Calculated properties

[DFT-r2SCAN] low-density amorphous InGaZnO4 (4.75 g/cm³), O atom (bonded to 1 In and 3 Zn; 3.70 Å from the defect) at an O vacancy (charge 0; the missing O was bonded to 2 Ga and 1 Zn; nearest metals Ga at 2.1 Å, Ga at 2.4 Å, Zn at 2.6 Å, In at 3.6 Å and In at 3.6 Å) (remark: such values missed their lab check; a learned potential made the glass): ¹⁷O NMR quadrupolar coupling parameter C_Q = 3.68 MHz, quadrupole asymmetry parameter η = 0.65